DFT results

monoclinic HfO2 [P21/c], Ba on Hf's site, net spin 1 μB at charge -1 and 0 μB at charge -2 by HSE (remark: one charge is never the lowest (negative U); such barriers missed their lab check, and real ones can be far lower) => E<sub>b</sub>,n (classical, CC diagram, q = -1 before capture) 0.88 eV, Marcus barrier for conduction-band electron capture by the -1 charge state 1.37 eV